otherwise clean Ge(001)-2×1, reaction PH2* → PH* + H* (decomposition of an adsorbed fragment; the group's H moves to a surface Ge atom that is three or more bonds from its site, and its P atom bonds to a surface Sn atom that is bonded to its site) at the two atoms of one dimer (Ge-PH2 and Sn-H), 2.56 nm² cell by r²SCAN+rVV10 → H–Ge distance for the bond formed in the reaction, in the product 1.55 Å, P–Sn distance for the bond formed in the reaction, in the product 2.57 Å
otherwise clean Si(001)-2×1, with its top layer of Ge, reaction C(CH3)3* → H* + CH2C(CH3)2(g) (β-hydride elimination; the group's β H atom goes to a surface Ge atom that is two bonds from its site) at the two atoms of one dimer (Ge-C(CH3)3 and Ge-H), 2.36 nm² cell by r²SCAN+rVV10 (remark: a state with two lone dangling bonds may have a lower, spin-polarized form; its electronic state is in doubt) → H–Ge distance for the bond formed in the reaction, in the product 1.54 Å